Computed values

With r2SCAN meta-GGA, we obtain for Nb<sub>3</sub>Ni<sub>4</sub> in #139 (+1.5% biaxial strain parallel to (110), zero out-of-plane strain) a mean NN distance of 2.589 Å, a shortest Nb–neighbor distance in the first coordination shell of 2.586 Å and a longest Nb bond length in the first coordination shell of 3.198 Å. Calculations on SrHfPb2O6 in F-43m (on the lattice of CaHfPb2O6) with HSE06 hybrid DFT yield a mean NN distance of 2.220 Å and a mean distance d<sub>avg</sub> of the 12 nearest atoms from the Sr site of 2.928 Å. With r²SCAN+D3(BJ), we obtain for Hf<sub>2</sub>SnS<sub>4</sub>Te<sub>2</sub> in #156 (-2.4% biaxial strain parallel to (0001), zero out-of-plane strain) a mean NN distance of 2.612 Å, a shortest S–neighbor distance in the first coordination shell of 2.503 Å and a longest S bond length in the first coordination shell of 2.573 Å. With r2SCAN meta-GGA, we obtain for LaNiCuSi<sub>2</sub> in #129 (+1.5% biaxial strain parallel to (001), zero out-of-plane strain) a mean NN distance of 2.560 Å, a shortest Cu–neighbor distance in the first coordination shell of 2.477 Å and a longest Cu bond length in the first coordination shell of 2.477 Å. With HSE06 hybrid DFT, we obtain for RbLaSe2 in R-3m (on the lattice of RbLaS2) a mean NN distance of 3.056 Å and a mean distance d<sub>avg</sub> of the 3 nearest atoms from the Se site of 2.966 Å. Calculations on a sheet of VOCl (+1.2% biaxial strain in its plane) with r2SCAN meta-GGA yield a mean NN distance of 2.114 Å, a height difference Δz between the highest and lowest atoms of 5.169 Å, a shortest Cl–neighbor distance in the first coordination shell of 2.382 Å and a longest Cl bond length in the first coordination shell of 2.382 Å. With r2SCAN meta-GGA, we obtain for Ga<sub>5</sub>Al<sub>2</sub>P<sub>3</sub>Sb<sub>4</sub> in #160 (+3% biaxial strain parallel to (0001), zero out-of-plane strain) a mean NN distance of 2.517 Å, a shortest Sb–neighbor distance in the first coordination shell of 2.635 Å and a longest Sb bond length in the first coordination shell of 2.681 Å. Calculations on kotulskite (palladium monotelluride) in #194 ([1-100]–[0001] shear strain: +0.75%) with r2SCAN meta-GGA yield a mean NN distance of 2.801 Å, a shortest Te–neighbor distance in the first coordination shell of 2.799 Å and a longest Te bond length in the first coordination shell of 2.818 Å. Calculations on KAuS<sub>2</sub> in #63 (same cell size and shape as RbAuS<sub>2</sub>) with HSE06 hybrid DFT yield a mean NN distance of 2.618 Å and a mean distance d<sub>avg</sub> of the 8 nearest atoms from the K site of 3.547 Å. With DFT (PBEsol), we obtain for Mn<sub>3</sub>ZnGe<sub>2</sub> in #191 (same cell size and shape as Mn<sub>3</sub>SnGe<sub>2</sub>) a mean NN distance of 2.494 Å and a mean distance d<sub>avg</sub> of the 6 nearest atoms from the Zn site of 2.612 Å. With HSE06 hybrid DFT, we obtain for lithium tetraselenophosphate in #31 (-2.4% biaxial strain parallel to (010), zero out-of-plane strain) a mean NN distance of 2.301 Å, a shortest P–neighbor distance in the first coordination shell of 2.195 Å and a longest P bond length in the first coordination shell of 2.201 Å. With r2SCAN meta-GGA, we obtain for Mg2PdCu3 in R-3m (on the lattice of Mg2NiCu3) a mean NN distance of 2.571 Å and a mean distance d<sub>avg</sub> of the 6 nearest atoms from the Pd site of 2.455 Å. Calculations on La3Cu2Zn4 in C2/m (+2.4% shear strain between [100] and [010]) with r2SCAN meta-GGA yield a mean NN distance of 2.773 Å, a shortest La–neighbor distance in the first coordination shell of 3.130 Å and a longest La bond length in the first coordination shell of 3.720 Å. Calculations on LaYAl<sub>2</sub>O<sub>6</sub> in #44 (+1.6% strain along [100], no Poisson relaxation) with r2SCAN meta-GGA yield a mean NN distance of 1.990 Å, a shortest Al–neighbor distance in the first coordination shell of 1.893 Å and a longest Al bond length in the first coordination shell of 1.924 Å. Calculations on LaHgSbS in #166 (-3.6% biaxial strain parallel to (0001), zero out-of-plane strain) with r2SCAN meta-GGA yield a mean NN distance of 2.781 Å, a shortest S–neighbor distance in the first coordination shell of 2.770 Å and a longest S bond length in the first coordination shell of 2.905 Å. With DFT (PBEsol), we obtain for MnCoBi<sub>3</sub> in #65 ([001]–[010] shear strain: +5.4%) a mean NN distance of 2.658 Å, a shortest Co–neighbor distance in the first coordination shell of 2.573 Å and a longest Co bond length in the first coordination shell of 2.718 Å.